When La2Pt8NiPd (space group P6/mmm) (-2% biaxial strain in the (10-10) plane) is calculated with r2SCAN, the c-axis lattice parameter is 16.96 Å, the theoretical density is 15.57 g/cm³, the avg. NN distance rNN is 2.676 Å, the min. Pd–1NN distance is 2.664 Å, the maximum first-shell bond length around palladium is 2.686 Å and the strain component in the direction normal to (101̄0) is 2.093 %.